Computed values

hydroxylated α-cristobalite SiO₂(101) (single silanols, 4.9 OH/nm²), Sc atom (in C10H10O3Sc; bonded to 6 C, and to 2 O of the surface) of the adsorbed product of the step O-Sc(C5H5)2* + O3 → O-Sc(C5H5)(C5H5O3)* (earlier: ScCp3 binds at O-H and loses Cp as CpH), coverage 0.61 × 10¹⁴ cm⁻²
functional: r²SCAN+rVV10
remark: the product may have lower forms
minimum Sc–C bond length: 2.31 Å
longest Sc-C bond distance: 2.49 Å
shortest Sc–O bond length to the surface: 1.95 Å
d_max(Sc–O) to the surface: 2.23 Å
height above the topmost non-hydrogen atom of the adsorbate-free surface: 1.1 Å

isolated Mg adatom on H-passivated Si(111) with one H per top-layer Si atom
functional: transition-state theory on HSE06//r²SCAN+rVV10
remark: the same calculation in r2SCAN+rVV10 missed its lab check on barriers; the prefactor is assumed, and may be tenfold off; only a scale, as the barrier is under 3 kT
k_hop per path along the easiest direction (T = 25 °C): 5.3e+12 s⁻¹
k_hop per path along the easiest direction (T = 100 °C): 6.9e+12 s⁻¹
k_hop per path along the easiest direction (T = 250 °C): 1e+13 s⁻¹
k_hop per path along the easiest direction (T = 400 °C): 1.3e+13 s⁻¹

m-HfO₂, Sc-Cu pair (Sc_Hf–Cuᵢ), charge +1, spin 1/2, about C1 symmetry, nucleus: Cu with 4 O at 1.90 to 1.93 Å, 1 Sc at 2.51 Å and 1 Hf at 2.59 Å, part of the defect and with the most spin
functional: HSE06
∫(ρ↑ − ρ↓) dV over the atom's Voronoi cell: 0.648 electrons
PAW-sphere p spin population of the atom: -0.006 electrons
d-projected spin magnetization within the atom's PAW sphere: 0.668 electrons

amorphous mixed oxide of indium, gallium and zinc in the atomic proportions 1:4:1, Ga atom (neighbours O at 1.84, 1.86 and 1.94 Å; H at 1.58 Å; nearest metal Ga at 3.09 Å; 1.58 Å from the defect) at an O vacancy holding one H (charge +1; as H on metal; the missing O was bonded to 2 Ga and 1 Zn; nearest metals Ga at 1.7 Å, Ga at 2.2 Å, Zn at 2.7 Å, Ga at 2.9 Å and Ga at 3.5 Å)
functional: r2SCAN
remark: such values missed their lab check; a learned potential made the glass; the sign means little, as η is near 1
quadrupole interaction constant C_Q of the ⁷¹Ga nucleus: -21.0 MHz
electric field gradient asymmetry parameter: 0.94

the gas-phase reaction ZrEt(OMe)3 → Zr(OMe)3 + Et
functional: a collision-limit estimate on ωB97M(2)//PBE0-D3(BJ)
remark: not checked against measurements
upper limit of log10 k∞ (k∞ in s⁻¹) at 400 °C: -1.6

monoclinic (P21/c) ZrO2 with Ga on 6.25% of the cation sites and compensating vacancies on 1.56% of the O sites, clamped to the polar phase's (001) plane at -3% biaxial strain, in its own lowest orientation, one quasi-random Zr30Ga2O63 cell
functional: PBEsol
remark: not checked against measurements
film energy relative to the polar orthorhombic phase (Pca2_1) film: -39.3 meV per formula unit

Ti_Sc substitutional defect at the coincidence-site interface of Al₃Sc(111) and TiN(111), the latter N-terminated, areal solute density 1/0.87 nm⁻², commensurate 1:4 surface cells, θ = 0°, ε(TiN) = -3.4%, -3.4%
functional: RPBE
remark: the same calculation in r2SCAN missed its lab check; an idealized interface, with no sites tried inside the TiN; the conductor would break within itself first
solute-induced change in the work of separation per solute atom in the Rice-Wang model, solute on the TiN side after fracture (negative = embrittling): -1.84 eV

RhCl(CO)₂* → Rh(CO)₂* + Cl* on Rh(211) precovered with 3.7 Si/nm², supercell area of 1.07 nm²
functional: r²SCAN+rVV10//rev-vdW-DF2
remark: the same calculation in rev-vdW-DF2 missed its lab check on clean surfaces' barriers; a bond is so stretched that an adsorbate may be little more than its pieces; a ligand is bound by another atom than usual; an adsorbed state may be short-lived; it may split as it lands; no saddle, as the path falls straight to the products; the slab's lower magnetic state isn't used; the top lies below the separated reactants or products
forward barrier on the proposed reaction coordinate, measured from the adsorbed reactant: -0.06 eV

HfSiO4 in I41/amd, Ti on Hf's site next to a vacancy of Si, charge -3, spin 1/2, about Cs symmetry, nucleus: O with 1 Si at 1.62 Å and 2 Hf at 2.26 to 2.27 Å, 2.21 Å from the atom with the most spin
functional: PBEsol on HSE06 geometries
¹⁷O isotropic hyperfine coupling constant: -73.9 MHz
anisotropic part b of the ¹⁷O hyperfine interaction (A∥ = a_iso + 2b): -17.5 MHz
e²qQ/h for ¹⁷O: -4.09 MHz
∫(ρ↑ − ρ↓) dV over the atom's Voronoi cell: 0.111 electrons

bare Cu(100) slab, Ti atom (in C6H18N3Ti; bonded to 3 N, and to 3 Cu of the surface) of the adsorbed product of the step Ti(NMe2)4 → Ti(NMe2)3* + NMe2*, coverage 0.99 × 10¹⁴ cm⁻²
functional: r²SCAN ΔSCF on r²SCAN+rVV10 geometries
remark: not checked against measurements; the product may have lower forms; less sure for a transition metal in a compound
core-level Ti 2p3/2 binding-energy shift (relative to Ti bonded to 4 N in gaseous Ti(NMe2)4, after adding the adsorbate-free surface's work function): -0.84 eV
initial-state part of the Ti 2p3/2 shift (relative to Ti bonded to 4 N in gaseous Ti(NMe2)4, after adding the adsorbate-free surface's work function): 2.01 eV
final-state (screening) part of the Ti 2p3/2 shift (relative to Ti bonded to 4 N in gaseous Ti(NMe2)4, after adding the adsorbate-free surface's work function): -2.85 eV

bare molybdenum (110) substrate, band of the Mo-C stretch of CH3 bonded to Mo and Si (mixed with the skeletal bend at Si bonded to three C and three Mo; one mode per cell) at the reacting site after the step SiHMe3 → SiMe3* + H*, 1.1 nm² surface cell
functional: PBEsol
remark: such values missed their lab check in r2SCAN+rVV10; the product may have lower forms
harmonic normal-mode frequency: 333 cm-1

breaking of the Sn-O bond in a cluster model of SnO₂, Sn(OH)₃-OSn(OH)₃, on reaction with F⁻ in the aqueous phase, extra explicit waters: 6, etchant: 1 M, path: new group binds to the metal first
functional: LC-ωPBE-D3(BJ)/SMD//B3LYP-D4
remark: this method missed its lab check; rough, as its top isn't a saddle; the metal has fewer neighbors than in many solids, so may react far more easily than its film; the metal may hold too few waters; ωB97M-V's barriers on metals are below measured ones; forms with a further bridge, which can be much lower, were left out
Gibbs free energy of activation ΔG‡ at 25 °C for the greatest climb from the reactants or any previously reached minimum: 44.9 kJ mol⁻¹
base-10 logarithm of the per-bond Eyring rate in s⁻¹ at 25 °C and an etchant concentration of 1 mol L⁻¹: 4.9

clean AlN(101̄0), N atom (bonded to 2 C and Hf) of intact adsorbed Hf(NEtMe)4, coverage 0.59 × 10¹⁴ cm⁻²
functional: PBEsol ΔSCF on r²SCAN+rVV10 geometries
remark: its lab check passed, but had no case like this; partly dissociated, with a bond stretched by over 18%; at best metastable, as a reacted form is lower
N 1s core ionization energy (relative to the vacuum level of the surface with no adsorbate, calibrated using one experimental peak): 403.15 eV
EB(N 1s) − EB(substrate N 1s): 1.80 eV

fluorinated monoclinic ZrO2(-111), with 18.0 F per nm², reaction Zr* + 4 F* + CF3COOH(g) → Zr vacancy + ZrF3(CF3COO)(g) + HF(g) at a top Zr atom (originally bonded to 6 F; already out on the surface, 6.4 Å from its lattice site), in a rebuilt form of the surface, 1.33 nm² cell
functional: r²SCAN+rVV10
remark: this method missed its lab check on which materials etch; the surface has many rebuilt forms, and lower ones may exist; the surface is metastable, as it has a lower form
ΔE_overall per atom removed: 2.79 eV

zinc-blende SZn in #216, Cl interstitial (Clᵢ)
functional: DD-RSH-CAM
nearest-neighbor Cl-S distance (charge state +1): 2.07 Å
nearest-neighbor Cl-Zn distance (charge state -1): 2.34 Å

wurtzite CdS (P63mc) with an Al-for-Cd substitution level of 1.39%, 2.8×10²⁰ per cm³, without spin-orbit coupling, r2SCAN+rVV10 cell size and shape kept as before doping, periodically spaced neutral dopants
functional: r2SCAN
remark: the same calculation in HSE06 missed its lab check
optical band gap widening of the undoped host with the same number of electrons in the rigid-band model: 0.768 eV
optical effective mass m*_opt from rigidly filling the undoped host's conduction band with as many electrons: 0.305 m₀
unscreened intraband plasma energy ħω_p of the dopant-free host with the Fermi level rigidly shifted to the same electron density: 1.12 eV

Al₂O₃ film on the Al₀.₂₅Ga₀.₇₅N(0001) substrate, O atom (bonded to 3 Al at 1.79 to 1.83 Å; 3.2 Å from the defect's centre; 2.9 Å into the amorphous Al2O3 from the interface at the Ga face (0001) of Al0.25Ga0.75N) at a Ga dangling bond (backed by three N) with added F (charge 0; 0.2 Å into the Al0.25Ga0.75N from the interface at the Ga face (0001) of Al0.25Ga0.75N) in a stack
functional: PBEsol ΔSCF on HSE06 geometries
remark: atoms' shifts narrowly missed their lab check; one small model of the interface; the glass has partly ordered
O 1s CLS vs. the same atom with the defect absent: -0.28 eV
initial-state part of the defect-induced O 1s BE shift (same atom, with vs. without the defect): -0.43 eV
final-state (screening) contribution to the O 1s binding energy shift relative to the same atom in the defect-free structure: 0.15 eV

the reactant complex of the gas-phase protolysis Ta(OH)2F3 + H2O → Ta(OH)3F2 + HF, singlet
functional: PW6B95-D3(BJ)//ωB97X-D3(BJ)
remark: not checked against measurements
H − H(separated reactants) at 298 K: -69.2 kJ mol⁻¹

isolated Al adatom on Ru(0001) under 1.5% biaxial compressive strain
functional: r²SCAN+rVV10
remark: not checked against measurements; the program warned about an electronic state
minimum activation energy for surface diffusion by hopping: 0.170 eV

Au in Fm-3m, Fe on Au's site
functional: optB86b-vdW on r²SCAN geometries
remark: not checked against measurements
Fe defect formation energy (reference: elemental bulk Fe): 0.59 eV

oxygen interstitial close to the amorphous HfO₂/amorphous Al₂O₃ interface, 5.8 Å from interface 1 in a-HfO₂, coordinated by 3 Hf and 1 O in the +2 charge state and by 4 Hf in the -2 charge state
functional: HSE06
remark: one site in one model; a metastable level; includes a wider rearrangement of the stack; the defect moves or rebonds away from this site; not converged with the cell's size; its depth differs with its charge; this method missed its lab check
defect level (0/-1) above EV of a-HfO₂: 1.78 eV
thermodynamic transition level (0/-1), energy below the conduction band minimum of amorphous HfO₂: 3.78 eV
defect level (0/-1) above EV of a-Al₂O₃: 1.95 eV
thermodynamic transition level (0/-1), energy below the conduction band minimum of amorphous Al₂O₃: 3.49 eV

amorphous In-Zn oxide (In:Zn = 5:1), Zn atom (bonded to 5 O; 2.13 Å from the defect) at an O vacancy (charge +2; the missing O was bonded to 3 In and 1 Zn; nearest metals Zn at 2.1 Å, In at 2.4 Å, In at 2.5 Å, In at 2.6 Å and In at 3.1 Å)
functional: HSE06 on r²SCAN geometries
remark: such values missed their lab check; a learned potential made the glass
⁶⁷Zn NQCC (C_Q): -39.0 MHz

the reaction COOH* → CO2* + H* on Al-terminated Ni2Al3(10-11)
functional: rev-vdW-DF2
remark: this method missed its lab check
activation energy from the adsorbed reactant: 0.95 eV

N₂/fluorinated rutile-SnO₂(110) (F_t 4.7 nm⁻², F_br 4.7 nm⁻²), associative (non-dissociative) adsorption at 0.78 nm⁻²
functional: rev-vdW-DF2//r²SCAN+rVV10
remark: not checked against measurements; depends on the slab's thickness
adsorption energy, negative when adsorption is favourable: -0.13 eV